First-principles data

Compound; System; Functional; Remark; ΔE‡ relative to the adsorbed reactants [eV]; E(TS) − E(separated reactants) [eV]; ΔE‡_rev (adsorbed products → TS) [eV]; Overall energy barrier including desorption (largest rise from any state to a subsequent one) [eV]
α-cristobalite SiO2(101) at a hydroxyl coverage of 4.9 nm⁻² (one OH per silanol Si); "reaction La-O-H* + Sn(NMe2)4 → La-O-Sn(NMe2)3* + HNMe2 (next cycle's ligand exchange; following O-H* + LaCp3 → O-La(C5H5)2* + CpH and then O-La(C5H5)2* + H2O → O-La(C5H5)(OH)* + CpH and then O-La(C5H5)(OH)* + H2O → O-La(OH)2* + CpH; the grafted La is bonded to two O and two OH of the surface), lateral cell size 1.63 nm²"; HSE06-D3(BJ)//r2SCAN+rVV10; "r2SCAN+rVV10 missed its lab check on barriers; the reference surface relaxed to a lower form; the starting fragment isn't quite the equation's"; 0.12; -1.67; 0.39; 0.78